Simulation summary

Crystal  Space group  Case  Method  Remark  Formation energy [eV]
triclinic LuWO₄Cl  P1̄  neutral V_O center (site 1 of 4), 28-atom cell, μ_i = μ_i(pure element)  PBEsol  -  5.65
tetragonal Fe₅Al₃B₂  P4/mbm  neutral V_Fe center (4-fold site), 40-atom cell, μ_i = μ_i(pure element)  r2SCAN  doubtful  0.71
cubic NbRhCo₄  F4̄3m  neutral V_Co center, 24-atom cell, μ_i = μ_i(pure element)  r2SCAN  -  1.40
MgPd7As2Te2  I4/mmm  neutral Te-on-Pd antisite (6-fold site), 24-atom cell, from the pure elements  PBEsol  -  1.88
tetragonal ScRhIn₅  P4/mmm  neutral Hᵢ center, 28-atom cell, μ_i = μ_i(pure element)  rMS-RPBEl  doubtful: it includes the strain energy of another functional's geometry  0.75
tetragonal Sc₅Al₃N₈  P4mm  neutral Al_Sc center (site 1 of 4), 32-atom cell, μ_i = μ_i(pure element)  r2SCAN+D3(BJ)  -  2.13
tetragonal Pt₂AuCu₉  P4/mmm  neutral V_Pt center, 48-atom cell, μ_i = μ_i(pure element)  r2SCAN  -  2.11
tetragonal In₃Sn  P4/mmm  neutral V_In center (site 1 of 2), supercell of 32 atoms, under indium-rich conditions  PET-MAD-S 1.6 (machine-learned potential)  -  0.16